Simulation summary

Task: estimate the DFT (PBEsol) result for Au2Zn3 (P-3m1).
Answer: electronic density of states near the Fermi level (within about 0.2 eV) 0.305 states/eV per atom

Q: What does r2SCAN meta-GGA give for La4AsTe3 (R-3m)?
A: The electronic density of states near the Fermi level (within about 0.2 eV) is 0.525 states/eV per atom.

Q: What does DFT-LDA give for the (10-10) surface of CaY2Ag6 (P6/mmm) (7.0 Å film)?
A: The electronic density of states near the Fermi level (within about 0.2 eV) is 0.558 states/eV per atom.

Task: estimate the r2SCAN meta-GGA result for LaRuSn (C2/m).
Answer: electronic density of states near the Fermi level (within about 0.2 eV) 0.398 states/eV per atom

Q: What does DFT (PBEsol) give for SrPd2InSn (P4/nmm)?
A: The electronic density of states near the Fermi level (within about 0.2 eV) is 0.565 states/eV per atom.

Q: What does r2SCAN meta-GGA give for Ir3Ni (I4/mmm)?
A: The electronic density of states near the Fermi level (within about 0.2 eV) is 1.224 states/eV per atom and the mean magnitude of the group velocity on the Fermi surface is 3.765 10⁵ m/s.

Task: estimate the r2SCAN meta-GGA result for a (110) slab of Ti2MoAl (P4/mmm) (9.1 Å film).
Answer: electronic density of states near the Fermi level (within about 0.2 eV) 0.994 states/eV per atom

Q: What does HSE06 hybrid DFT give for a (0001) slab of Ti3Nb2Al2 (R-3m) (20.0 Å film)?
A: The electronic density of states near the Fermi level (within about 0.2 eV) is 0.834 states/eV per atom.

Task: estimate the r2SCAN meta-GGA result for a (100) slab of LaSc2Ga2 (I4/mmm) (6.6 Å film).
Answer: electronic density of states near the Fermi level (within about 0.2 eV) 1.304 states/eV per atom

Task: estimate the r2SCAN meta-GGA result for a (101) slab of RuRh4Al5 (P4/mmm) (8.7 Å film).
Answer: electronic density of states near the Fermi level (within about 0.2 eV) 0.448 states/eV per atom

Task: estimate the mBEEF result for ScMnSi (P4/nmm).
Answer: electronic density of states near the Fermi level (within about 0.2 eV) 0.447 states/eV per atom, spin polarization ratio near the Fermi energy -4.42 % and maximum atom-resolved spin moment 2.415 μB

Q: What does r2SCAN meta-GGA give for a (110) slab of Nb2Co3Cu (Ama2) (8.5 Å film)?
A: The electronic density of states near the Fermi level (within about 0.2 eV) is 0.848 states/eV per atom, the spin polarization ratio near the Fermi energy is -13.43 % and the maximum atom-resolved spin moment is 1.893 μB.